With RPBE, we obtain for Be at the Mo(001)/TiN(001) coincidence interface (area per solute 0.79 nm², supercell with 8:9 surface cells, rotation angle 45°, in-plane strains in TiN of -0.7% and -0.7%) (remark: the same calculation in r2SCAN missed its lab check; an idealized interface, with no sites tried inside the TiN) a Rice-Wang embrittlement energy per solute atom, signed negative for embrittlers and positive for cohesion enhancers, solute ending up on the TiN fracture surface of 3.23 eV.
With PBEsol on HSE06 geometries, we obtain for As on a lattice site adjacent to S on a lattice site (As_Si–S_Si) in silicon (Si) (charge 0, spin 1/2, about Cs symmetry, nucleus: As with 3 Si at 2.37 Å, part of the defect, 4.01 Å from the atom with the most spin) (remark: the cell is far too small for this state; rough, as it's sensitive to the k-mesh; the isotropic part lacks core polarization; in a test radical the isotropic part was over 25% off the all-electron value) a ⁷⁵As isotropic hyperfine coupling constant a_iso of 119 MHz and a ⁷⁵As anisotropic hyperfine constant b (A∥ = a + 2b) of 0.36 MHz.
Calculations on Ni randomly substituted for Al in cubic trinickel aluminide (Ni3Al) (space group Pm-3m) (defect concentration 12.0 per 100 sites overall, 48% on the Al sublattice, FM starting configuration, frozen lattice, orientationally averaged, 1/ρ = 1/ρ_↑ + 1/ρ_↓) with LDA + Kubo-Greenwood on PBEsol geometries (remark: spin mixing could raise it; spin-orbit coupling, which is left out, would probably raise it; any ferromagnetism of this host is weak, and may not be real) yield a residual electrical resistivity of 27.8 uOhm cm and a specific residual resistivity of the defects ρ0/c of 2.3 μΩ cm per % of sites.
Calculations on H in an interstitial position (H_i) in fluorite calcium fluoride (charge -1, Oh symmetry, local vibrational mode: the only one, 3-fold degenerate) with r2SCAN meta-GGA yield a fraction of the mode's kinetic energy localized on the defect's H atom of 0.95.
Calculations on cyclo[CCCCHCHCH] adsorbed on Si-terminated tetragonal WSi2(112) precovered with 14.5 Si per nm² (cell cross-section 1.24 nm^2) with rev-vdW-DF2 (remark: this method missed its lab check on clean surfaces; the surface itself rearranges; the layer rearranges into a lower form than its reference; the search may have missed a lower arrangement of the layer) yield a formation energy relative to CH4(g) and H2(g) of 6.50 eV and a coverage-induced change in adsorption energy from the clean surface (positive if weaker) of -0.19 eV.
Calculations on Li on Al's site next to Ti on Al's site in wurtzite AlN (space group P63mc) (charge 0, spin 1/2, about Cs symmetry, nucleus: Ti with 4 N at 1.84 to 1.93 Å, part of the defect, 4.97 Å from the atom with the most spin) with r²SCAN on HSE06 geometries (remark: transition-metal guests' couplings missed their lab check; in a test radical the isotropic part was over 25% off the all-electron value) yield an isotropic hyperfine parameter a for ⁴⁷Ti of -0.91 MHz and a ⁴⁷Ti anisotropic hyperfine coupling b (A∥ = a + 2b) of -0.12 MHz.
Calculations on an N vacancy near the interface of SiO2 on GaN(1-100) (6.2 Å into the GaN from interface 1, at a site bonded to 4 Ga) with HISS (remark: one site in one model; the same calculation in HSE06 missed its lab check) yield a +3/+1 trap level above the GaN valence band edge of 0.80 eV, a +1/0 trap level above the GaN valence band edge of 3.43 eV and a 0/-1 trap level above the GaN valence band edge of 3.57 eV.
With r²SCAN+rVV10//rev-vdW-DF2, we obtain for the reaction CH2C(O)CHCO* → CHC(O)CHCO* + H* on Rh(100) (remark: the same calculation in rev-vdW-DF2 missed its lab check) a forward activation barrier from the adsorbed reactant of 1.02 eV.